Computed values

crystal & space group & case & functional & remark & result \\
\hline
reaction H2* + Cl* → HCl* + H* on Al-terminated RuAl(100) precovered with 5.6 Cl per nm² & - & 1.07 nm² surface supercell & harmonic transition-state theory on optB88-vdW//rev-vdW-DF2 & the same calculation in rev-vdW-DF2 missed its lab check on clean surfaces' barriers; an adsorbed state may be short-lived; the search may have missed a lower arrangement of the layer & log10 of the backward rate constant in site⁻¹ s⁻¹ at 300 °C and unit coverages 9.0 \\
amorphous Ta2O5 with 4.7 OH per nm² & - & reaction O-AlEt2* + H2O → O-AlEt(OH)* + C2H6 (co-reactant's ligand exchange; following O-H* + AlEt3 → O-AlEt2* + C2H6; the grafted Al is bonded to one O and one OH of the surface), 1.27 nm² cell & RPBE//r2SCAN+rVV10 & r2SCAN+rVV10 missed its lab check on barriers; a lower path may exist; one patch of a glass that a learned potential made & activation energy from the adsorbed state 0.86 eV; TS energy vs. separated reactants 0.63 eV; reverse barrier from the adsorbed products 2.01 eV \\
SrF$_2$(s) & Fm-3m & etch reaction SrF2(s) + HCOOH(g) → SrF(HCOO)(g) + HF(g) & rev-vdW-DF2//r2SCAN+rVV10 & only r2SCAN+rVV10 has a lab check's verdict & ΔE$_{rxn}$ per atom removed (overall reaction) 3.85 eV \\
clean alpha-Al$_2$O$_3$ (1-102) & - & etch step *Al + *OH + HF(g) → *Al-F + H2O(g) (HF turning OH into H2O; once the site has reacted with 1 HF), 1.22 nm² supercell & transition-state theory on HSE06-D3(BJ)//r2SCAN+rVV10 & not checked against measurements; a lower path may exist; the products lie above the transition state & common logarithm of the rate in s⁻¹ per empty site for crossing the barrier from the gas at 1 Torr and 600 °C 4.3; log10 of the forward rate constant (s⁻¹) at 25 °C, starting from the adsorbed reactant -4.8; log10 of the forward rate constant (s⁻¹) at 250 °C, starting from the adsorbed reactant 3.1; log10 of the forward rate constant (s⁻¹) at 600 °C, starting from the adsorbed reactant 7.2 \\
amorphous multicomponent oxide with In, Ga and Zn cations in a mole ratio of 3:2:1 & - & Ga atom (bonded to 4 O at 1.84 to 1.87 Å), melt-quench model no. 8, without defects & LAK on r2SCAN geometries & such values missed their lab check; a learned potential made the glass & ⁷¹Ga quadrupolar coupling constant C_Q 8.9 MHz \\
O vacancy with 2 N in place of 2 O beside it near the interface of Al2O3 on cation-terminated In0.5Ga0.5As(001) & - & distance into In$_{0.5}$Ga$_{0.5}$As from interface 1: 0.1 Å (upper cation-terminated (001) face of In$_{0.5}$Ga$_{0.5}$As, Al$_2$O$_3$ overlayer) & HSE06 hybrid DFT & one site in one model & total spin magnetisation in charge state +2 2 Bohr magnetons; largest local magnetic moment by Hirshfeld analysis, on N, charge state +2 0.80 Bohr magnetons \\
gaseous GaMe(OH)2 & - & name: dihydroxo(methyl)gallium & G0W0@ωB97X-D3(BJ)//ωB97X-D3(BJ) & not checked against measurements & negative of the energy of occupied level 2 relative to vacuum, counted from the highest, degenerate levels grouped 11.3 eV; negative of the energy of occupied level 3 relative to vacuum, counted from the highest, degenerate levels grouped 12.0 eV; negative of the energy of occupied level 4 relative to vacuum, counted from the highest, degenerate levels grouped 12.0 eV; negative of the energy of occupied level 5 relative to vacuum, counted from the highest, degenerate levels grouped 13.5 eV; negative of the energy of occupied level 6 relative to vacuum, counted from the highest, degenerate levels grouped 14.6 eV; negative of the energy of occupied level 7 relative to vacuum, counted from the highest, degenerate levels grouped 14.7 eV \\
surface reaction SiHCl$_3$* ⟶ SiHCl$_2$* + Cl* over Si-terminated MnP-type RhSi (011) (b < a < c) bearing 12.6 Si per nm² of precoverage & - & 1.58 nm² surface supercell & r2SCAN+rVV10//rev-vdW-DF2 & the same calculation in rev-vdW-DF2 missed its lab check on clean surfaces' barriers; the search may have missed a lower arrangement of the layer; the saddle is mainly another motion than the bond's breaking & activation energy from the adsorbed reactant 0.48 eV; E$_{TS}$ − E(gas-phase reactant) 0.04 eV \\
first transition state in the aqueous cleavage of the Si-C bond of Si(OH)F2-CH2SiH3 (a cluster model of SiC or SiCO) by two HF & - & 3 further explicit waters, etchant at 1 mol/L, its parts already together, associative path; at this point: Si-F forms and 4 H transfers & B3LYP-D4/C-PCM & - & d(Si–C) for the bond to the leaving group 1.845 Å; imaginary frequency (absolute value) 234 cm-1; bond-forming Si–F distance 2.134 Å; ∠(incoming group···central atom–leaving group) 84 deg \\
Pd in place of one Si atom in the top plane of the Si-terminated NiSi2(111) surface & - & - & rev-vdW-DF2 & this method missed its lab check on pure metals & formation energy of substitutional Pd on the Si site (referenced to the elemental solids) 0.51 eV; segregation energy ΔE$_{seg}$ referenced to a like site 4.6 Å beneath the surface (negative values favour this site) 1.11 eV \\
amorphous phase of MgAl$_2$O$_4$ & - & one H2 molecule, at one cell's bottleneck, in a ring of 3 Al, 1 Mg and 4 O atoms, centred 1.68 Å from the nearest atom of the undisturbed glass, closest contact H to Al 1.89 Å & r2SCAN+rVV10 & a learned potential made the glass & jump distance 3.9 Å; maximum net displacement of a glass atom in the jump over the barrier 0.1 Å; ΔE‡ for that one hop from the shallower to the deeper site (coarser settings) 0.88 eV; E$_m$ of that single hop from its lower-energy site (coarser settings) 1.69 eV \\
wurtzite ZnO(0001) with a bridging hydroxyl coverage of 5.6 OH/nm² & - & reaction O-H* + Ta(NMe2)5 → O-Ta(NMe2)4* + HNMe2 (first ligand exchange), surface cell area 1.08 nm² & r2SCAN+rVV10 & the polar slab has an unscreened field & Ta–O distance for the bond formed in the reaction, in the product 2.06 Å \\